DFT results

crystal & symmetry & case & theory & remark & result \\
\hline
gaseous Fe(iPr-amd)⁺ & - & cation of: (N,N'-diisopropylacetamidinato)iron & ωB97M-V//ωB97X-D3(BJ) & - & spin multiplicity of the lowest electronic state 5 \\
gas-phase dissociative ionization e⁻ + GaCl3(NMe3) → GaCl2(NMe3) + Cl⁺ + 2 e⁻ & - & - & r²SCAN-D4//ωB97X-D3(BJ) & not checked against measurements & thermodynamic threshold energy at 0 K 17.50 eV \\
gas-phase reaction BCl2(NH3)⁻ (weakly bound complex) → BCl(NH3) + Cl⁻ & - & - & ωB97M-V//ωB97X-D3(BJ) & not checked against measurements & fragmentation energy at 0 K 1.25 eV \\
[Ti(OH)4(H2O)2](aq) + C2H4O2 ⇌ [Ti(C2H3O2)(OH)3(H2O)](aq) + 2 H2O & - & ligand, in any protonation state: acetate & r²SCAN-D4/SMD//B3LYP-D4 with no outer waters & not checked against measurements, and ωB97M-V/SMD's mean absolute error on binding constants is 8.1 log units & log_10 K (25 °C) 6.0 \\
a-Ga2O3 with interstitial H & - & q = -1, O–H group with O–Ga = 1.96, 2.12 Å and H···O = 2.7 Å to the next O & r²SCAN & a learned potential made the glass; this method's wavenumbers just missed their lab check & ω(O-H), harmonic stretch 3742 cm-1; d(O–H) 0.967 Å; q_Bader(H) 0.57 e \\
Al-N cleavage by aqueous acetic acid in an Al(OH)2(H2O)-NHAl(OH)2(H2O) cluster representing AlN & - & with 3 extra explicit water molecules and 1 M etchant, route where the new group first attaches to the metal & PBE0-D3(BJ)/SMD//B3LYP-D4 & this method missed its lab check; the change with temperature is unreliable; the metal has fewer neighbors than in many solids, so may react far more easily than its film; the metal may hold too few waters; ωB97M-V's barriers on metals are below measured ones; forms with a further bridge, which can be much lower, were left out & log10 of the per-bond transition state theory rate in s⁻¹ at 80 °C in 1 M etchant 5.6 \\
pristine am-InGaZnO4 surface & - & In atom (in C4H10In; bonded to 2 C, and to 2 O of the surface) of reacted InEt3 (split into C4H10In (on O) and C2H5 (on In)), adsorbate coverage of 0.86 per nm² & PBEsol ΔSCF on r²SCAN+rVV10 geometries & its lab check passed, but had no case like this; one small patch, and a learned potential made the glass; its calibration, in a metal, may not carry over; other products may be lower & BE(In 3d5/2) relative to E_vac of the surface prior to adsorption (single-line experimental calibration) 450.05 eV \\
self-trapped holes (peroxide, charge state +2) in amorphous In-Ga-O (In:Ga = 3:1) & - & average for sites at the top of the valence band, Fermi energy at the bottom of the conduction band, relative to the film without the defect & r²SCAN & a learned potential made the glass; not checked against measurements, and a related check on crystals missed & E_form, charge state +2 2.13 eV \\
GeSi3 & P-4m2 & substitutional Mn impurity at the Si site, ordered alloy, 2g site coordinated by 2 Si and 2 Ge, mean distance 2.38 Å & r²SCAN & - & number of unpaired spins in charge state +1 2; number of unpaired spins in charge state 0 3; number of unpaired spins in charge state -1 4; Mn site-projected magnetic moment inside the PAW augmentation sphere, defect charge +1 3.34 Bohr magnetons; Mn site-projected magnetic moment inside the PAW augmentation sphere, defect charge 0 3.53 Bohr magnetons; Mn site-projected magnetic moment inside the PAW augmentation sphere, defect charge -1 3.75 Bohr magnetons \\
solid Ru & P63/mmc & etch reaction Ru(s) + CO(g) → Ru(CO)(g) & r²SCAN+rVV10 & - & overall ΔE per removed atom 4.18 eV \\
thermal ALD of IrSi on Si-terminated IrSi(011) (axes b < a < c) from Ir(C2H4)2Cp, then SiH4, then H2 & - & doses: 10 Pa for 2 s then 100 Pa for 10 s then 100 Pa for 10 s, with 5 s purges & a mean-field microkinetic model on optB88-vdW//rev-vdW-DF2 (worse than guessing on published processes) & this model missed its lab check; growth from the precursor alone may be false; the model has no sink for the precursor's carbon, so any that stays limits growth; self-limited growth, off the film's composition & net Ir growth per cycle at 300 °C 3.7 atoms/nm²; net Si growth per cycle at 300 °C 6.2 atoms/nm²; net Ir growth per cycle at 400 °C 6.6 atoms/nm²; net Si growth per cycle at 400 °C 11 atoms/nm² \\
the aqueous cleavage of the Si-N bond of SiF3-N(SiH3)2 (a cluster model of silicon nitride) by water (helped by F⁻) & - & 3 further explicit waters, etchant at 1 mol/L, associative path & ωB97M-V/SMD//B3LYP-D4 & this method missed its lab check; the change with temperature is unreliable; ωB97M-V's Si-N barriers are far below those from measured etch rates & Δ‡G at 80 °C (greatest increase from the reactants or any preceding local minimum, counting those off the path) 68.6 kJ mol⁻¹; log10 of the per-bond transition state theory rate in s⁻¹ at 80 °C in 1 M etchant 2.7 \\
InN (indium nitride) & P63mc & N-site S at an IDB* on the (10-10) plane, net charge +1 e & HSE06 on r²SCAN geometries & not checked against measurements & segregation energy at the site closest to the fault plane (negative = bound) 0.000 eV; segregation energy at the lowest-energy site near the fault (negative = bound) -0.049 eV \\
N–V pair (neutral atoms, isolated) & - & lowest electronic state found, unrestricted calculation & scalar-relativistic r²SCAN & - & ⟨S²⟩ value at R = 0.8 Å 2.00; ⟨S²⟩ value at R = 0.9 Å 2.00; ⟨S²⟩ value at R = 1 Å 2.00; ⟨S²⟩ value at R = 1.1 Å 2.00; ⟨S²⟩ value at R = 1.2 Å 2.01; ⟨S²⟩ value at R = 1.3 Å 2.01 \\
the gas-phase dissociative electron attachment e⁻ + CH3CHF2 → CH3CF2⁻ + H & - & parent molecule: 1,1-difluoroethane & ωB97M-V//ωB97X-D3(BJ) & not checked against measurements & thermodynamic threshold energy at 0 K 3.51 eV \\
V2AlC & P63/mmc & slip by 1/3[2-1-10] on (01-10), between atomic planes 0.83 Å apart & LDA on r²SCAN geometries & not checked against measurements & unstable stacking-fault energy, relaxed only along the normal 3167 mJ/m² \\
dissociation step *Si(CH₃)(CHCH₂) → *SiCH₃ + *CH₂CH on the (111) facet of Cu & - & - & r²SCAN+rVV10//rev-vdW-DF2 & the same calculation in rev-vdW-DF2 missed its lab check; the saddle has no imaginary mode on a rigid slab & forward barrier E_a,fwd, referenced to the adsorbed reactant 0.57 eV \\
amorphous In2O3 (a-In2O3) & - & O atom (bonded to 4 In; 2.65 Å from the defect) at an O vacancy holding one H (charge +1; as H on metal; the missing O was bonded to 4 In; nearest metals In at 2.0 Å, In at 2.1 Å, In at 2.4 Å, In at 2.4 Å and In at 3.7 Å) & r²SCAN & such values missed their lab check; a learned potential made the glass & ¹⁷O quadrupole coupling constant (C_Q) 1.31 MHz; asymmetry parameter η of the electric field gradient tensor 0.76 \\
bare Mo(110) & - & ordered monolayer of the sulfonic acid C8H18O3S (R-SO3H → RSO3* + ½ H2, R = octyl), 4.77 molecules per nm², 1 per cell & optB88-vdW on rev-vdW-DF2 geometries & not checked against measurements & reaction energy per molecule relative to the uncoated surface and gas-phase molecules (negative = favorable) -3.50 eV \\
a 2-atom Mg cluster on bare α-Al2O3(0001) & - & lowest form found, unreacted with the surface & HSE06+D3(BJ)//r²SCAN+rVV10 & the same calculation in r2SCAN+rVV10 missed its lab check & −E_form per atom of the adsorbed cluster, relative to isolated adatoms (positive = stable) -0.06 eV; E_(N−1) + E_1 − E_N (adsorbed clusters and isolated adatom) -0.12 eV; cohesive energy per atom of the adsorbed cluster, including its bonding to the surface, vs. free atoms (positive = bound) 1.43 eV \\
4H-silicon carbide & P63mc & C-H pair (C_i–H_i), 4H polytype, charge 0, spin 1/2, about Cs symmetry, nucleus: C with 1 C at 1.40 Å and 2 Si at 1.77 to 1.78 Å, part of the defect and with the most spin & DD-PBE0 on HSE06 geometries & - & A_iso(¹³C) 39.4 MHz; dipolar ¹³C hyperfine coupling constant T (A∥ = a_iso + 2T) 53.8 MHz; Voronoi atomic spin population ρ 0.570 electrons \\
gas-phase dissociation Si(iBu)F3 → SiF3 + iBu & - & - & B2GP-PLYP-D3(BJ)//ωB97X-D3(BJ) & not checked against measurements & bond dissociation energy at 0 K 4.14 eV \\
adlayer of TiCp on Si-terminated TiSi(210) (axes b < c < a) & - & supercell area of 0.97 nm² & r²SCAN+rVV10//rev-vdW-DF2 & not checked against measurements; may be too high, as it was run without spin & adsorbate formation energy averaged over the layer, 2.1 nm⁻², with chemical potentials set by Ti(s), CH4(g) and H2(g) 4.77 eV; adsorbate formation energy averaged over the layer, 4.1 nm⁻², with chemical potentials set by Ti(s), CH4(g) and H2(g) 4.80 eV \\
gas-phase reaction GeF4(PMe3) → GeF4 + PMe3 & - & - & r²SCAN-D4//PBE0-D3(BJ) & not checked against measurements & bond strength as the dissociation enthalpy at T = 298 K 89.6 kJ mol⁻¹ \\
layered hexagonal (held flat) AlN with Zn on 12.5% of the cation sites and Si on 12.5% of the cation sites & - & stress-free, one quasi-random Al36Zn6Si6N48 cell & HSE06 on r²SCAN+rVV10 geometries & not checked against measurements & ΔE_VBM with respect to the wurtzite phase (aligned at anion sites) 0.91 eV; conduction band minimum relative to that of the wurtzite phase, anion-aligned 0.31 eV \\
hydroxylated monoclinic ZrO2 (-111) facet with 4.5 μ-OH groups per nm² & - & surface Zr atom (bonded to 6 O, and to Cl of the adsorbate; 1.6 Å below the adsorbate-free surface's top heavy atom; one of 2 alike) beside reacted SiHCl3 (split into Cl2HSi (on O and Zr) and Cl (on Zr)), adsorbate coverage of 0.75 per nm² & r²SCAN ΔSCF on r²SCAN+rVV10 geometries & its lab check passed, but had no case like this; its calibration, in a metal, may not carry over; other products may be lower; less sure for a transition metal in a compound & BE(Zr 3d5/2) relative to E_vac of the surface prior to adsorption (single-line experimental calibration) 186.26 eV \\
reaction RhCp(CO)2* + H* → Rh(CO)2* + CpH* on Rh(111) precovered with 5.1 H per nm² & - & supercell area of 1.57 nm² & r²SCAN+rVV10//rev-vdW-DF2 & the same calculation in rev-vdW-DF2 missed its lab check on clean surfaces' barriers; the clean surface's value is doubtful; only an estimate, as no saddle converged; the slab's lower magnetic state isn't used; the clean surface's cell may differ in width & transition-state destabilisation relative to the clean surface, both energies referenced to the gas (positive = less stable) 1.35 eV \\
α-cristobalite SiO2(101) with 2.4 OSiMe3 and 2.4 OH per nm² & - & C atom (in C2HF3O2; bonded to 2 O and C, and to C of the surface) of reacted CF3COOH (turned into C3H4F3O2 (with CH3 from the slab, on Si)), coverage 0.61 per nm² & r²SCAN on r²SCAN+rVV10 geometries & one of several forms of this termination; other products may be lower & initial-state Bader charge of C (no core hole) 1.13 e; Bader charge on core-ionised C, counting the hole's positive charge 0.04 e; Bader electron gain ΔN of the adsorbate in response to core ionization (overestimates the transferred charge) 0.59 \\
gas-phase dissociative ionization e⁻ + PhNHMe → Ph + NHMe⁺ (rearranged) + 2 e⁻ & - & parent molecule: N-methylaniline & r²SCAN-D4//ωB97X-D3(BJ) & - & thermodynamic threshold energy at 0 K 10.16 eV \\
clean Si(001)-2×1 & - & band of the Si-H stretch of SiH3 bonded to Si (the lower in wavenumber of 2 such; one mode per cell) at the reacting site after the step Si2H6(g) → Si2H5* + H* (at the two atoms of one dimer (bare Si and bare C)), 2.4 nm² cell & PBEsol & not checked against measurements; the product may have lower forms; rough, from few k-points & in-plane IR intensity per cell (x + y) 910 km/mol \\
gaseous TiF2Cl & - & name: chlorodifluorotitanium & ωB97M-V//ωB97X-D3(BJ) & - & energy of the relaxed cation relative to the cation at the neutral geometry -0.36 eV \\
proton dissociation step [Ga(C2H3O2)(H2O)5]^2+ <=> [Ga(C2H3O2)(OH)(H2O)4]^+ + H^+ in water & - & ligand, in any protonation state: acetate & r²SCAN-D4/SMD//B3LYP-D4 with 12 explicit outer waters & the same calculation in ωB97M-V/SMD missed its lab check; the method's mean absolute error on like measurements is 2.6 log units; a structure keeps a stray imaginary mode & pKa (25 °C) 3.0 \\